aminated monoclinic HfO2(001), with 3.8 bridging NH2 and 3.8 bridging OH per nm², reaction N-H* + MoCl5 → N-MoCl4* + HCl, 1.06 nm² cell | r2SCAN+rVV10 (remark: this method missed its lab check on barriers; other bonds change too; the adsorbed molecule has a nearly broken bond; the slab has a lower form) | activation barrier (from the adsorbed state) 0.93 eV
pristine (100) surface of TiN, reaction [C3H3N2]* + Ru(EtCp)2 → EtCp* + [C3H3N2]Ru(EtCp)* (Ru(EtCp)2 = bis(ethylcyclopentadienyl)ruthenium) at a full inhibitor layer of imidazole (bound by imidazole → C3H3N2* + ½ H2; 3.9 per nm²), simulation cell cross-section 1.78 nm² | r2SCAN+rVV10 (remark: not checked against measurements; other bonds change too) | reaction energy (from the separated reactants to the adsorbed products) -0.39 eV
amorphous SiO2 with 4.1 OH per nm², reaction O-H* + Cu(hfac)2 → O-Cu(hfac)* + Hhfac (Cu(hfac)2 = bis(hexafluoroacetylacetonato)copper) at a full inhibitor layer of (dimethylamino)trimethylsilane (bound by SiMe3(NMe2) + H* → SiC3H9* + C2H7N; 2.8 per nm²), 1.45 nm² cell, gas at 10 Pa | transition-state theory on rev-vdW-DF2//r2SCAN+rVV10 (remark: not checked against measurements; crowded by its periodic images; one patch of a glass that a learned potential made; the slab has a lower form; with estimated vibrations) | log10 of the net rate per site in s⁻¹, ignoring competing reactions (150 °C) -21.6 | log10 of the net rate per site in s⁻¹, ignoring competing reactions (250 °C) -18.1 | log10 of the net rate per site in s⁻¹, ignoring competing reactions (350 °C) -15.6